Calculated properties

Compound  Space group  Case  Functional  Calculated band gap [eV]
Hf3CN2  Immm  -  r2SCAN+SOC  0.00
CaZn3In  I4mm  using the BaZn3In cell parameters  r²SCAN  0.00